Computed values

Within r2SCAN+SOC, Ti2Si [I4/mcm] is found to have a formation energy from the elements of -0.7 eV/atom.
Within LDA (VWN), HfSnPtS6 [P3m1] is found to have a calculated E_gap of 0.6 eV.